Compound, System, Functional, Remark, Result
W in place of one N atom 0.8 Å below the N-terminated ε-TaN(10-11) surface, W relaxes off the site, r2SCAN+rVV10 on rescaled rev-vdW-DF2 geometries, the same calculation in rev-vdW-DF2 missed its lab check on pure metals, "substitution energy (W taken from solid W, N returned to gaseous NH3 minus 3/2 H2) 3.73 eV"
single Ru-for-Ni substitution 0.1 Å under the mixed Ni–Si termination of NiSi(010), lattice constants ordered b < a < c, BEEF-vdW on rescaled rev-vdW-DF2 geometries, the same calculation in rev-vdW-DF2 missed its lab check on pure metals, "substitution energy (Ru taken from solid Ru, Ni returned to ferromagnetic solid Ni) 0.26 eV; segregation energy (from the like site 5.0 Å deep, negative if this site is favored) 0.23 eV"